Calculated properties

formula  space group  functional  result
Rb2ZnS2  Ibam  r2SCAN+rVV10  Fröhlich coupling α of the electrons 1.67; binding of the electrons' large polaron 48.1 meV; mean energy of the longitudinal polar phonons 28 meV; static permittivity behind the polarons 7.3
Li2NiGa  F-43m  r2SCAN meta-GGA  resistivity at 300 K 8 μΩ cm
NiHg  Pm-3m  isotropic Eliashberg theory in PBEsol  superconducting temperature by isotropic Eliashberg theory 0.0 K
NaPt3O4  Pm-3n  isotropic Eliashberg theory in r2SCAN  superconducting temperature by isotropic Eliashberg theory 0.0 K